{"compound": "otherwise H-covered 4H-SiC(000-1) with bilayer steps", "system": "reaction N2(g) → N2* (addition to dangling bonds; one N atom bonds to each site) at an atom of a step's edge and a top atom bonded to it (bare Si and bare C), 2.62 nm² cell", "method": "r²SCAN+rVV10", "N-Si distance at the transition state (a bond that the reaction forms) [Å]": 1.88, "N-C distance at the transition state (a bond that the reaction forms) [Å]": 1.86, "lower bound on the transition state's imaginary frequency [cm-1]": 202}